When the (110) surface plane of ScNbP (scandium niobium phosphide) [Pnma, No. 62] (9.4 Å film) is calculated with PBEsol, the mean nearest-neighbour distance is 2.565 Å, the slab thickness between the outermost nuclei is 8.789 Å and the shortest nearest-neighbor distance is 2.440 Å. When Ba$_6$Ru$_2$N$_6$O [R-3, No. 148] is calculated with HSE06 (remark: doubtful: the cells may be in different spin or electronic states, so their differences needn't come from the stated change), the total magnetic moment per atom is 0.27 μ_B/atom. When Ca$_3$SeTe$_2$ [P-3m1, No. 164] is calculated with PBEsol, the atomic volume is 29.1 Å³ per atom. We ran rVV10 on HfTi$_2$Se$_6$ (hafnium titanium selenide) [P-31m, No. 162] and found that its lowest optical phonon frequency at Γ (imaginary shown as negative) is 64.39 cm⁻¹. We ran PET-MAD-S 1.6 (machine-learned potential) on Sb substituting for Ti in 1T-TiTe2 [P-3m1] (1 in 9) (remark: doubtful: it includes the strain energy of another functional's geometry) and found that its substitution energy is 2.62 eV. We ran r2SCAN on Ti$_3$CN$_2$ [P4/nmm, No. 129] and found that its enthalpy of formation is -1.67 eV per atom. We ran r2SCANh on a neutral vacant O site in HfPt$_2$O$_6$ (hafnium platinum oxide) [P-31m, No. 162] (27-atom cell) and found that its computed max. energy gap near E$_F$ is 1.969 eV and its computed energy of the lowest unoccupied state relative to the highest occupied state is 1.969 eV. When SrLaCoH$_6$ (strontium lanthanum cobalt hydride) [F-43m, No. 216] is calculated with PBEsol, the second-order elastic constant C$_{44}$ is 26.20 GPa, the largest local magnetic moment (spin contribution) is 0.279 Bohr magnetons, the ν$_H$ is 0.303, the longitudinal sound velocity v$_l$ (polycrystalline) is 4.633 km/s, the isotropic aggregate V$_S$ is 2.464 km/s and the Debye temperature (elastic) is 372.3 K. We ran r2SCAN on a neutral Pt vacancy in CoPtNiSi3 [R3m] (24-atom cell) and found that its density of states N(E) averaged over approximately E$_F$ ± 0.4 eV is 0.474 states/eV per atom. When rhombohedral KNbO$_3$ [R3m, No. 160] is calculated with PBEsol (remark: doubtful: two programs disagree under PBEsol), the computed max. energy gap near E$_F$ is 2.126 eV and the computed energy of the lowest unoccupied state relative to the highest occupied state is 2.126 eV. When the (010) surface of TaWMo2 [Immm] (6.7 Å film) is calculated with PBEsol, the surface energy γ is 3.30 J m⁻². When a neutral interstitial H atom in RbKI$_2$O$_6$ [Pm, No. 6] (30-atom cell) is calculated with HSE06 (remark: doubtful: two programs disagree under PBEsol), the largest local magnetic moment (spin contribution) is 0.788 Bohr magnetons. When the (11-20) surface plane of La-Au-Cu compound LaAuCu$_2$ [R3m, No. 160] (8.6 Å film) is calculated with PBEsol, the density of states N(E) averaged over approximately E$_F$ ± 0.2 eV is 0.608 states/eV per atom. We ran PBEsol on the (10-11) surface of Ni3Si4 [R-3m] (9.3 Å film) and found that its surface energy γ is 1.63 J m⁻². We ran EAM (force field) on the (100) surface plane of Au-Ag compound Au$_5$Ag$_2$ [C2/c, No. 15] (12.8 Å film) and found that its surface energy γ is 1.35 J m⁻². When a C-for-B substitution (site 4 of 4) in W$_3$CrB$_4$ (tungsten chromium boride) [P1, No. 1] (1 in 16) is calculated with r2SCAN, the density of states N(E) averaged over approximately E$_F$ ± 0.4 eV is 0.416 states/eV per atom.